Calculated properties

vdW-DF-cx gives tetragonal PtRu (P4/nmm) (remark: without LO-TO splitting) a highest optical phonon frequency at Γ of 244 cm-1.
DFT-PBEsol predicts that tetragonal Au2MgSc (P4/mmm) (remark: without LO-TO splitting) has a highest optical phonon frequency at Γ of 256 cm-1.